Computed values

formula  space group  case  theory  result
SrP2  P21/c  N at the P position (N_P), at (0.29, 0.63, 0.93) on a 4e lattice site  r2SCAN with HSE06 band edges  ZPL for capture of a valence-band hole (initial charge state -2) 1.11 eV; Franck–Condon shift for hole capture at charge -2 0.48 eV; mean phonon energy ħω for hole capture at q = -2 24 meV; Huang–Rhys factor (lower bound) for hole capture in the -2 charge state 19.5; classical barrier for nonradiative hole capture in charge state -2 0.21 eV; PL peak position for radiative hole capture by the -2 charge state 0.64 eV
wurtzite AlN  P63mc  O on N's site next to a vacancy of Al  HSE06  (+/0) thermodynamic transition level above the valence band edge 1.18 eV; (+/0) thermodynamic transition level below the conduction band edge 4.42 eV; (0/−) thermodynamic transition level above the valence band edge 1.95 eV; (0/−) thermodynamic transition level below the conduction band edge 3.65 eV; (−/2−) thermodynamic transition level above the valence band edge 2.42 eV; (−/2−) thermodynamic transition level below the conduction band edge 3.18 eV